Within PET-MAD-S 1.6 (machine-learned potential), rhombohedral RuPt (space group R-3m) (biaxially strained by +1% in the (0001) plane, cell otherwise fixed) is found to have a strain energy of 5.792 meV atom⁻¹ and an avg. in-plane stress (+ = tension) of 6.324 GPa.

trigonal ordered MoS0.5Se1.5 (space group P-3m1) (biaxially strained by -0.8% in the (0001) plane) was studied in PET-OMat-S+D3(BJ) (machine-learned potential), where its strain energy equals 1.701 meV atom⁻¹ and its avg. in-plane stress (+ = tension) equals -1.810 GPa.

tetragonal BaSrTi2O6 (space group I4mm) (-2% [100] uniaxial strain) was studied in PET-OMAD-S+D3(BJ) (machine-learned potential), where its strain energy equals 4.409 meV atom⁻¹ and its tension-positive uniaxial stress equals -5.955 GPa.

Within PET-MAD-S 1.6 (machine-learned potential), trirutile MgTa2O6 (+1.2% [001] uniaxial strain) is found to have a strain energy of 1.506 meV atom⁻¹ and a tension-positive uniaxial stress of 3.615 GPa.